At the DFT (r2SCAN) level, a Ga atom (bonded to 4 O; 3.75 Å from the defect) at interstitial H (charge -1; as a hydroxyl; nearest metals Zn at 2.4 Å, Ga at 2.4 Å, Ga at 2.6 Å, Ga at 2.8 Å and Zn at 3.1 Å) in amorphous indium gallium zinc oxide with an atomic ratio of In:Ga:Zn = 1:3:6 (remark: not checked against measurements; a learned potential made the glass; metals trap two of the electrons, and in HSE06 such forms are almost never as stable as charge +1; without the cell's charged background, about 0.2 eV higher per unit of positive charge; with the core hole its sign may differ) shows a Ga 1s XPS binding energy shift (initial-state approximation) referenced to the mean of all Ga sites in the defect-free film of -0.11 eV and a Ga 1s binding energy shift in the initial-state approximation, relative to the same atom without the defect of -0.13 eV.
At the DFT-PBEsol level, atomic hydrogen adsorbed on the (110) surface of Al1 Ni1 in Pm$\bar{3}$m, no. 221 (unreconstructed, with the step along [1-11], on the vicinal (5 4 -1) surface with terraces 10.5 Å wide, one H per 9.9 Å of step, with H in the terrace's middle, bonded to 2 Ni of the terrace) shows a z − z(unrelaxed terrace) of 0.89 Å and a minimum H-Ni distance of 1.67 Å.
According to LAK on r2SCAN geometries, a Zn atom (bonded to 4 O; 3.55 Å from the defect) at an O vacancy holding one H (charge +1; as H on metal; the missing O was bonded to 4 Zn; nearest metals Zn at 1.6 Å, Zn at 2.0 Å, Zn at 2.1 Å, Zn at 2.9 Å and Zn at 3.5 Å) in amorphous Ga-Zn oxide (Ga:Zn = 1:5) (remark: such values missed their lab check; a learned potential made the glass) has a ⁶⁷Zn quadrupole coupling C_Q (eQV_zz/h) of -11.0 MHz.
According to RPBE on r2SCAN geometries, rhenium diffusing by the vacancy mechanism in B2 Zr1 in P6/mmm, no. 191 (on Zr's site, paired with a vacancy of Zr, rich limits set by the pure elements or spontaneous vacancies, ignoring other compounds) (remark: the same calculation in r2SCAN missed its lab check; may not be converged with the cell's size; diffusion in real samples may be far faster) has an E$_{a}$ for diffusion, equilibrium c$_{v}$, Zr-rich of 9.87 eV and an E$_{a}$ for diffusion, equilibrium c$_{v}$, B-rich of 6.88 eV.